Simulation summary

Calculations on GB diffusion of Bi in the Σ5 (210)[001] symmetric tilt GB of fcc Ir with RPBE (remark: the same calculation in r2SCAN missed its lab check) yield a Bi_Ir–V_Ir pair migration barrier along [001] of 2.89 eV, a Bi_Ir–V_Ir pair migration barrier along [1-20] of 3.35 eV, an E_m^[001] (Bi interstitial/interstitialcy) of 2.23 eV and an E_m^[1-20] (Bi interstitial/interstitialcy) of 2.23 eV.